First-principles data

formula	space group	theory	a [angstrom]	expt.
rock-salt PbTe	Fm-3m	rVV10	6.608	a = 6.46 Å (single crystal, 300 K)